Computed values

At the ωB97M-V//r2SCAN+rVV10 level, the reaction Ga(acac)2* + F* + Sn(acac)2(g) → Ga(acac)3* + SnF(acac)(g) at a top Ga atom (originally bonded to 6 F) on GaF3(01-12) at its sixfold site (2.01 nm² cell) (remark: not checked against measurements; a state may be metastable) shows an energy change on ligand uptake of 0.98 eV. According to r2SCAN+rVV10, the reaction Y(NMe2)* + F* + HNMe2(g) → Y(NMe2)2* + HF(g) at a top Y atom (originally bonded to 3 O and 3 F) on fluorinated bixbyite Y2O3(111), with 3.1 F per nm² (1.94 nm² cell) (remark: not checked against measurements; a state may be metastable) has an energy change on ligand uptake of 2.12 eV. At the HSE06-D3(BJ)//r2SCAN+rVV10 level, the reaction Zr(OiPr)2* + F* + iPrOH(g) → Zr(OiPr)3* + HF(g) at the added Zr atom (originally bonded to 6 F) on β-ZrF4(100) with one added ZrF4 unit (1.54 nm² cell) (remark: not checked against measurements; a state may be metastable) shows an energy change on ligand uptake of 0.36 eV. According to RPBE//r2SCAN+rVV10, the reaction Al(N2H4)* + N2H4(g) → Al(N2H4)2* at a top Al atom (originally bonded to 5 F) on α-AlF3(01-12), five-coordinated site (1.92 nm² surface cell) (remark: not checked against measurements; a state may be metastable) has an energy change on ligand uptake of 0.71 eV.